First-principles data

1. Cr single atom on freestanding graphene with a V6 hole (one C6 ring removed) edged by 6 substitutional N atoms: r²SCAN+rVV10 (remark: this method missed its lab check) binding energy at the most stable site, relative to the free atom (positive = bound) 4.50 eV, adsorption energy at the most stable site relative to bulk Cr, negative if more stable than the bulk -0.75 eV, ΔE_min (ref. adatom on pristine sheet) -4.08 eV
2. single Ta atom on free-standing monolayer 1H-WSe₂ with one Se of the top layer substituted by O: HSE06+rVV10 on r²SCAN+rVV10 geometries (remark: the same calculation in r2SCAN+rVV10 missed its lab check; a lower state that displaces an atom of the sheet isn't counted) binding energy at the most stable site, relative to the free atom (positive = bound) 3.91 eV, ΔE_min (ref. adatom on pristine sheet) -2.06 eV
3. single zinc adatom on suspended monolayer WSe₂ (1H polytype) without defects: RPBE on r²SCAN+rVV10 geometries (remark: the same calculation in r2SCAN+rVV10 missed its lab check) binding energy at the most stable site, relative to the free atom (positive = bound) -0.12 eV, saddle-point energy for permeation relative to the free atom 4.79 eV
4. single Mn atom on free-standing monolayer 1H-TaS₂ with one S of the top layer substituted by O: r²SCAN+rVV10 on rev-vdW-DF2 geometries (remark: this method missed its lab check; noisy, as this method makes the sheet falsely magnetic) binding energy at the most stable site, relative to the free atom (positive = bound) 3.59 eV, saddle-point energy for permeation relative to the free atom -0.12 eV, ΔE_min (ref. adatom on pristine sheet) -0.24 eV, energy at the top of the pass-through path measured from the adatom state on the pristine monolayer 3.23 eV
5. one Ni atom on free-standing monolayer 1T-PtSe2 with one Se vacancy in the upper face: rev-vdW-DF2 on r²SCAN+rVV10 geometries (remark: the same calculation in r2SCAN+rVV10 missed its lab check) binding energy at the most stable site, relative to the free atom (positive = bound) 4.67 eV, saddle-point energy for permeation relative to the free atom -3.40 eV
6. one Sr atom on free-standing pristine monolayer h-BN: RPBE on r²SCAN+rVV10 geometries (remark: the same calculation in r2SCAN+rVV10 missed its lab check) binding energy at the most stable site, relative to the free atom (positive = bound) -0.13 eV, saddle-point energy for permeation relative to the free atom 8.88 eV
7. Rh single atom + V_S(top) in free-standing 1H-WS₂ monolayer: rev-vdW-DF2 on r²SCAN+rVV10 geometries (remark: the same calculation in r2SCAN+rVV10 missed its lab check) binding energy at the most stable site, relative to the free atom (positive = bound) 5.01 eV, saddle-point energy for permeation relative to the free atom 0.44 eV, ΔE_min (ref. adatom on pristine sheet) -2.02 eV, energy at the top of the pass-through path measured from the adatom state on the pristine monolayer 3.43 eV
8. single Ca atom on freestanding pristine monolayer 1T-HfS₂: RPBE on r²SCAN+rVV10 geometries (remark: the same calculation in r2SCAN+rVV10 missed its lab check) binding energy at the most stable site, relative to the free atom (positive = bound) 2.97 eV